Simulation summary

| Formula | Space group | System | Method | Result |
|---|---|---|---|---|
| MoTaHfC3 | P-3m1 | uniaxially strained by -1.5% along [11-20] | r²SCAN | density of states within about 0.4 eV of the Fermi energy 0.330 states/eV per atom; energy difference ΔE with respect to the unstrained lattice 4.042 meV atom⁻¹; uniaxial normal stress (compression negative) -7.544 GPa |
| Ni3AgN | Pm-3m | - | GGA-PBEsol | density of states within about 0.4 eV of the Fermi energy 0.910 states/eV per atom |